We ran optB88-vdW//rev-vdW-DF2 on the elementary step NH3(ads) + F(ads) → NH2(ads) + HF(ads) on the Al-terminated (100) surface of RuAl (remark: the same calculation in rev-vdW-DF2 missed its lab check; a lower minimum lies just before the saddle) and found that its energy barrier measured from the isolated adsorbed reactants is 1.77 eV.
We ran optB88-vdW//rev-vdW-DF2 on Mo(321) with adsorbed SiO (remark: the same calculation in rev-vdW-DF2 missed its lab check on binding energies) and found that its free energy of adsorption with harmonic vibrational contributions at 200 °C and 10 Pa is -3.08 eV, its free energy of adsorption with harmonic vibrational contributions at 300 °C and 10 Pa is -2.82 eV and its free energy of adsorption with harmonic vibrational contributions at 400 °C and 10 Pa is -2.57 eV.
We ran transition-state theory on r2SCAN+rVV10 with PBEsol's prefactor on a single Rh adatom at an Ge-substituted A-type step of Rh(111), with every second edge atom replaced by Ge (remark: this method missed its lab check on barriers; the adatom is metastable, as it's lower once it enters or rearranges the surface; the slab's magnetism may be an artefact; the added element's arrangement is assumed; only a scale, as the barrier is under 3 kT) and found that its terrace diffusion hop rate per path at 250 °C is 1.9e+11 s⁻¹ and its terrace diffusion hop rate per path at 400 °C is 3.1e+11 s⁻¹.
We ran binary-encounter-Bethe (BEB) theory on Hartree-Fock orbitals with an ωB97M-V threshold on gaseous TaHCl (name: chlorohydridotantalum) (remark: not checked against measurements; Hartree-Fock's electronic state may differ from DFT's; a ground state's spin is unsure) and found that its σ_ion (total, electron impact, 50 eV) is 9.01 Å², its σ_ion (total, electron impact, 70 eV) is 9.13 Å², its σ_ion (total, electron impact, 100 eV) is 8.60 Å², its σ_ion (total, electron impact, 200 eV) is 6.56 Å², its σ_ion (total, electron impact, 500 eV) is 3.75 Å² and its σ_ion (total, electron impact, 1000 eV) is 2.25 Å².